DFT results

LAK on r2SCAN geometries predicts that a Ga atom (neighbours O at 1.82, 1.82 and 1.88 Å; nearest metal In at 3.14 Å; 1.74 Å from the defect) with the most spin in its sphere at an O vacancy (charge +1; the missing O was bonded to 2 In and 1 Ga; nearest metals Ga at 1.7 Å, In at 2.3 Å, In at 2.3 Å, Ga at 3.3 Å and Zn at 3.3 Å) in InGaZnO4 in a low-density amorphous state at 4.75 g/cm³ (remark: a learned potential made the glass; this form is never the stable one in HSE06) has a net s spin on the atom (in its PAW sphere) of 0.104 electrons, a net p spin on the atom (in its PAW sphere) of 0.085 electrons and a net d spin on the atom (in its PAW sphere) of 0.004 electrons.